Calculated properties

With WC, we obtain for AuCoPd₂ [P4/mmm] a total magnetic moment per atom of 0.64 μB/atom.

With PET-OMat-S (machine-learned potential), we obtain for In₂MgP₂ [R3̄m] (remark: without LO-TO splitting) a highest phonon wavenumber at q = 0 (without LO–TO splitting) of 265 cm^-1.